Calculated properties

PBEsol predicts that W diffusion along the Σ5 (210)[001] symmetric tilt grain boundary in fcc Rh (remark: the same calculation in r2SCAN missed its lab check) has a migration barrier of the pair of substitutional W and a vacancy on Rh sites (along [001]) of 1.44 eV, a migration barrier of the pair of substitutional W and a vacancy on Rh sites (along [1-20]) of 1.75 eV, a migration barrier of the W interstitial or interstitialcy (along [001]) of 1.19 eV and a migration barrier of the W interstitial or interstitialcy (along [1-20]) of 1.53 eV.